Computed values

According to r²SCAN, a dilute Cu solute in MnAl12 in Im-3 (remark: it replaces Al) has a ΔH_sol at saturation of 0.80 eV and a solute misfit volume of -4.7 Å³ per solute atom.